With r²SCAN+U, we obtain for Bi2CoPdO6 (P21/c, #14) a 11 component of the elastic stiffness tensor in Voigt notation of 164 GPa, a 12 component of the elastic stiffness tensor in Voigt notation of 80.2 GPa, a 13 component of the elastic stiffness tensor in Voigt notation of 54.9 GPa, a 22 component of the elastic stiffness tensor in Voigt notation of 175 GPa, a 23 component of the elastic stiffness tensor in Voigt notation of 94.7 GPa and a 33 component of the elastic stiffness tensor in Voigt notation of 175 GPa.
With r²SCAN+U, we obtain for NiVAsO6 (P-31c) a 11 component of the elastic stiffness tensor in Voigt notation of 353 GPa, a 12 component of the elastic stiffness tensor in Voigt notation of 171 GPa, a 13 component of the elastic stiffness tensor in Voigt notation of 81.5 GPa, a 33 component of the elastic stiffness tensor in Voigt notation of 211 GPa, a 44 component of the elastic stiffness tensor in Voigt notation of 64.7 GPa and a 15 component of the elastic stiffness tensor in Voigt notation of 4.6 GPa.
With DFT (r2SCAN), we obtain for Ca4MgZnIn2 (R-3m, #166) a 11 component of the elastic stiffness tensor in Voigt notation of 76.0 GPa, a 12 component of the elastic stiffness tensor in Voigt notation of 21.9 GPa, a 13 component of the elastic stiffness tensor in Voigt notation of 8.7 GPa, a 33 component of the elastic stiffness tensor in Voigt notation of 89.3 GPa, a 44 component of the elastic stiffness tensor in Voigt notation of 20.5 GPa and a 14 component of the elastic stiffness tensor in Voigt notation of -12.9 GPa.
With DFT (r2SCAN), we obtain for GeNb3S6 (P6322, #182) a 11 component of the elastic stiffness tensor in Voigt notation of 181 GPa, a 12 component of the elastic stiffness tensor in Voigt notation of 47.0 GPa, a 13 component of the elastic stiffness tensor in Voigt notation of 22.4 GPa, a 33 component of the elastic stiffness tensor in Voigt notation of 99.3 GPa and a 44 component of the elastic stiffness tensor in Voigt notation of 36.1 GPa.
With r²SCAN+rVV10, we obtain for C14H18O10S2 (P-1, #2) a 45 component of the elastic stiffness tensor in Voigt notation of -0.7 GPa, a 46 component of the elastic stiffness tensor in Voigt notation of -3.0 GPa and a 56 component of the elastic stiffness tensor in Voigt notation of -1.3 GPa.
With DFT (r2SCAN), we obtain for Eu(SCN)2 (europium(II) thiocyanate) (C2/c, #15) a 44 component of the elastic stiffness tensor in Voigt notation of 20.9 GPa, a 55 component of the elastic stiffness tensor in Voigt notation of 14.8 GPa, a 66 component of the elastic stiffness tensor in Voigt notation of 27.2 GPa, a 15 component of the elastic stiffness tensor in Voigt notation of -8.1 GPa, a 25 component of the elastic stiffness tensor in Voigt notation of -7.3 GPa and a 35 component of the elastic stiffness tensor in Voigt notation of -6.5 GPa.
With r²SCAN+rVV10, we obtain for antiperovskite Ba3SnO a 11 component of the elastic stiffness tensor in Voigt notation of 80.4 GPa, a 12 component of the elastic stiffness tensor in Voigt notation of 23.6 GPa and a 44 component of the elastic stiffness tensor in Voigt notation of 29.6 GPa.
With DFT (r2SCAN), we obtain for LaNiRhSn2 (P4/nmm, #129) a 11 component of the elastic stiffness tensor in Voigt notation of 174 GPa, a 12 component of the elastic stiffness tensor in Voigt notation of 65.3 GPa, a 13 component of the elastic stiffness tensor in Voigt notation of 89.9 GPa, a 33 component of the elastic stiffness tensor in Voigt notation of 153 GPa, a 44 component of the elastic stiffness tensor in Voigt notation of 51.9 GPa and a 66 component of the elastic stiffness tensor in Voigt notation of 53.4 GPa.
Calculations on C10H10O2 (P-1, #2) with r²SCAN+rVV10 yield a 45 component of the elastic stiffness tensor in Voigt notation of 1.5 GPa, a 46 component of the elastic stiffness tensor in Voigt notation of -0.1 GPa and a 56 component of the elastic stiffness tensor in Voigt notation of -2.3 GPa.
Calculations on SeS (selenium monosulfide) (C2, #5) with r²SCAN+rVV10 yield a 44 component of the elastic stiffness tensor in Voigt notation of 13.5 GPa, a 55 component of the elastic stiffness tensor in Voigt notation of 4.2 GPa, a 66 component of the elastic stiffness tensor in Voigt notation of 4.2 GPa, a 15 component of the elastic stiffness tensor in Voigt notation of 0.2 GPa, a 25 component of the elastic stiffness tensor in Voigt notation of 0.7 GPa and a 35 component of the elastic stiffness tensor in Voigt notation of -0.7 GPa.
With r²SCAN+rVV10, we obtain for Cu2GeSiTe4 (Fmm2, #42) a 11 component of the elastic stiffness tensor in Voigt notation of 65.3 GPa, a 12 component of the elastic stiffness tensor in Voigt notation of 33.7 GPa, a 13 component of the elastic stiffness tensor in Voigt notation of 27.6 GPa, a 22 component of the elastic stiffness tensor in Voigt notation of 114 GPa, a 23 component of the elastic stiffness tensor in Voigt notation of 47.7 GPa and a 33 component of the elastic stiffness tensor in Voigt notation of 46.0 GPa.
With DFT (r2SCAN), we obtain for Ba2AgTeO6 (I4/m, #87) a 16 component of the elastic stiffness tensor in Voigt notation of -2.3 GPa.
With DFT (r2SCAN), we obtain for NaAuC2 (P4/mmm, #123) a 11 component of the elastic stiffness tensor in Voigt notation of 43.7 GPa, a 12 component of the elastic stiffness tensor in Voigt notation of 14.5 GPa, a 13 component of the elastic stiffness tensor in Voigt notation of 4.7 GPa, a 33 component of the elastic stiffness tensor in Voigt notation of 551 GPa, a 44 component of the elastic stiffness tensor in Voigt notation of 2.6 GPa and a 66 component of the elastic stiffness tensor in Voigt notation of 15.9 GPa.
With DFT (r2SCAN), we obtain for MoNi4Pt4 (I4/mmm) a 11 component of the elastic stiffness tensor in Voigt notation of 359 GPa, a 12 component of the elastic stiffness tensor in Voigt notation of 137 GPa, a 13 component of the elastic stiffness tensor in Voigt notation of 195 GPa, a 33 component of the elastic stiffness tensor in Voigt notation of 352 GPa, a 44 component of the elastic stiffness tensor in Voigt notation of 118 GPa and a 66 component of the elastic stiffness tensor in Voigt notation of 61.8 GPa.
Calculations on K2NaAlSb2 (Ibam, #72) with r²SCAN+rVV10 yield a 11 component of the elastic stiffness tensor in Voigt notation of 37.9 GPa, a 12 component of the elastic stiffness tensor in Voigt notation of 15.8 GPa, a 13 component of the elastic stiffness tensor in Voigt notation of 10.0 GPa, a 22 component of the elastic stiffness tensor in Voigt notation of 37.1 GPa, a 23 component of the elastic stiffness tensor in Voigt notation of 14.8 GPa and a 33 component of the elastic stiffness tensor in Voigt notation of 45.0 GPa.
Calculations on Ba4Ti3O10 (Fmm2, #42) with DFT (r2SCAN) yield a 44 component of the elastic stiffness tensor in Voigt notation of 62.6 GPa, a 55 component of the elastic stiffness tensor in Voigt notation of 25.2 GPa and a 66 component of the elastic stiffness tensor in Voigt notation of 63.6 GPa.
Calculations on MnAl4 (Cm, #8) with DFT (r2SCAN) yield a 46 component of the elastic stiffness tensor in Voigt notation of -5.5 GPa.
Calculations on CaY2AlO (P4/mmm, #123) with DFT (r2SCAN) yield a 11 component of the elastic stiffness tensor in Voigt notation of 159 GPa, a 12 component of the elastic stiffness tensor in Voigt notation of 49.8 GPa, a 13 component of the elastic stiffness tensor in Voigt notation of 38.0 GPa, a 33 component of the elastic stiffness tensor in Voigt notation of 139 GPa, a 44 component of the elastic stiffness tensor in Voigt notation of 59.3 GPa and a 66 component of the elastic stiffness tensor in Voigt notation of 58.8 GPa.
With DFT (r2SCAN), we obtain for Mn2VTe4 (C2/m, #12) a 46 component of the elastic stiffness tensor in Voigt notation of 0.2 GPa.
Calculations on LaPt2Al5 (Immm, #71) with DFT (r2SCAN) yield a 44 component of the elastic stiffness tensor in Voigt notation of 52.3 GPa, a 55 component of the elastic stiffness tensor in Voigt notation of 61.3 GPa and a 66 component of the elastic stiffness tensor in Voigt notation of 74.6 GPa.
Calculations on Cu2WO4 (P-1, #2) with DFT (r2SCAN) yield a 45 component of the elastic stiffness tensor in Voigt notation of 0.0 GPa, a 46 component of the elastic stiffness tensor in Voigt notation of -0.7 GPa and a 56 component of the elastic stiffness tensor in Voigt notation of 2.5 GPa.
Calculations on Mg2As2O5 (P-1, #2) with DFT (r2SCAN) yield a 11 component of the elastic stiffness tensor in Voigt notation of 152 GPa, a 12 component of the elastic stiffness tensor in Voigt notation of 31.5 GPa, a 13 component of the elastic stiffness tensor in Voigt notation of 46.1 GPa, a 22 component of the elastic stiffness tensor in Voigt notation of 77.3 GPa, a 23 component of the elastic stiffness tensor in Voigt notation of 35.4 GPa and a 33 component of the elastic stiffness tensor in Voigt notation of 103 GPa.
Calculations on MoO3 (molybdenum(VI) oxide) (Pc, #7) with DFT (r2SCAN) yield a 44 component of the elastic stiffness tensor in Voigt notation of 45.7 GPa, a 55 component of the elastic stiffness tensor in Voigt notation of 52.3 GPa, a 66 component of the elastic stiffness tensor in Voigt notation of 12.1 GPa, a 15 component of the elastic stiffness tensor in Voigt notation of 0.5 GPa, a 25 component of the elastic stiffness tensor in Voigt notation of -1.0 GPa and a 35 component of the elastic stiffness tensor in Voigt notation of -8.7 GPa.
Calculations on CoRh2IrO8 (P2/m) with r²SCAN+U yield a 46 component of the elastic stiffness tensor in Voigt notation of -13.6 GPa.
Calculations on BaMg3GeN4 (Cm, #8) with DFT (r2SCAN) yield a 11 component of the elastic stiffness tensor in Voigt notation of 195 GPa, a 12 component of the elastic stiffness tensor in Voigt notation of 75.6 GPa, a 13 component of the elastic stiffness tensor in Voigt notation of 66.9 GPa, a 22 component of the elastic stiffness tensor in Voigt notation of 222 GPa, a 23 component of the elastic stiffness tensor in Voigt notation of 65.6 GPa and a 33 component of the elastic stiffness tensor in Voigt notation of 189 GPa.
Calculations on Sc6SbAs3P2 (C2/m, #12) with DFT (r2SCAN) yield a 11 component of the elastic stiffness tensor in Voigt notation of 192 GPa, a 12 component of the elastic stiffness tensor in Voigt notation of 37.5 GPa, a 13 component of the elastic stiffness tensor in Voigt notation of 40.6 GPa, a 22 component of the elastic stiffness tensor in Voigt notation of 162 GPa, a 23 component of the elastic stiffness tensor in Voigt notation of 71.1 GPa and a 33 component of the elastic stiffness tensor in Voigt notation of 160 GPa.
Calculations on Ba2Ag (C2/m, #12) with DFT (r2SCAN) yield a 11 component of the elastic stiffness tensor in Voigt notation of 19.2 GPa, a 12 component of the elastic stiffness tensor in Voigt notation of 9.9 GPa, a 13 component of the elastic stiffness tensor in Voigt notation of 6.4 GPa, a 22 component of the elastic stiffness tensor in Voigt notation of 24.3 GPa, a 23 component of the elastic stiffness tensor in Voigt notation of 7.1 GPa and a 33 component of the elastic stiffness tensor in Voigt notation of 29.1 GPa.
Calculations on Ba2(C2HO4)2(C2O4)·2H2O (P21/c, #14) with r²SCAN+rVV10 yield a 46 component of the elastic stiffness tensor in Voigt notation of -1.7 GPa.
Calculations on C2H2CuN3 (P-1, #2) with r²SCAN+rVV10 yield a 45 component of the elastic stiffness tensor in Voigt notation of -11.5 GPa, a 46 component of the elastic stiffness tensor in Voigt notation of -5.3 GPa and a 56 component of the elastic stiffness tensor in Voigt notation of -9.3 GPa.
Calculations on Zr4N3S (P63/mmc) with DFT (r2SCAN) yield a 11 component of the elastic stiffness tensor in Voigt notation of 373 GPa, a 12 component of the elastic stiffness tensor in Voigt notation of 138 GPa, a 13 component of the elastic stiffness tensor in Voigt notation of 146 GPa, a 33 component of the elastic stiffness tensor in Voigt notation of 367 GPa and a 44 component of the elastic stiffness tensor in Voigt notation of 161 GPa.
With DFT (r2SCAN), we obtain for CoTi2S4 (C2/m) a 44 component of the elastic stiffness tensor in Voigt notation of 54.5 GPa, a 55 component of the elastic stiffness tensor in Voigt notation of 49.8 GPa, a 66 component of the elastic stiffness tensor in Voigt notation of 72.7 GPa, a 15 component of the elastic stiffness tensor in Voigt notation of -5.2 GPa, a 25 component of the elastic stiffness tensor in Voigt notation of -0.5 GPa and a 35 component of the elastic stiffness tensor in Voigt notation of -7.9 GPa.
With r²SCAN+U+rVV10, we obtain for Fe7Sb10O18Br8 (P-1, #2) a 44 component of the elastic stiffness tensor in Voigt notation of 22.0 GPa, a 55 component of the elastic stiffness tensor in Voigt notation of 23.8 GPa, a 66 component of the elastic stiffness tensor in Voigt notation of 23.7 GPa, a 14 component of the elastic stiffness tensor in Voigt notation of -11.1 GPa, a 15 component of the elastic stiffness tensor in Voigt notation of -14.5 GPa and a 16 component of the elastic stiffness tensor in Voigt notation of 5.5 GPa.